Computed values

Within SCAN+rVV10, Ti3Os (space group Immm) is found to have a volume of 15.5 Å³/atom.